DFT results

HfAuIn (P-6m2, hexagonal), Au-site Ag, 1 in every 12 substituted / DFT (PBEsol) (remark: doubtful) / density of states within about 0.4 eV of the Fermi level 0.476 states/eV per atom